First-principles data

formula & case & theory & remark & O K-edge absorption onset at a cross section of 0.25 Mb [eV] & spectral centroid E$_{c}$ of the oxygen K-edge absorption in the range 528 to 548 eV [eV] & energy position of peak 1 of 4 in the O K-edge X-ray absorption near-edge structure [eV] & O K-edge XAS peak position (peak 2 of 4) [eV] & O K-edge absorption peak energy (3rd of 4 peaks) [eV] & O K-edge NEXAFS peak position (4th of 4) [eV] \\
\hline
amorphous In-Ga-Zn oxide (In:Ga:Zn = 4:1:1) & O atom (of a hydroxyl; neighbours Ga at 2.05 Å (which has 6 O), In at 2.26 Å (5 O), In at 2.34 Å (6 O); H at 0.991 Å; 0.99 Å from the defect) at interstitial H (charge +1; as a hydroxyl; nearest metals Ga at 2.7 Å, In at 2.7 Å, In at 2.8 Å, In at 2.9 Å and In at 3.0 Å), 1 eV broadening, energy scale calibrated to ZnO's measured peak & r2SCAN with a full core hole & such values missed their lab check; a learned potential made the glass; includes a lasting rearrangement of the glass & 532.92 & 539.50 & 536.6 & 538.1 & 540.2 & 542.2 \\